DFT results

When Cl interstitial in amorphous In-Ga-Zn-O (In:Ga:Zn = 1:2:1) (where at charge -1 it settles as chloride, Cl forming 2.27 Å and 2.57 Å bonds to Zn, Fermi level at the bottom of the conduction band, ½Cl2 as the reference state) is calculated with HSE06 (relaxed in HSE06) (remark: a learned potential made the glass; not checked against measurements; one site in one model), the formation energy (charge -1) is -0.65 eV.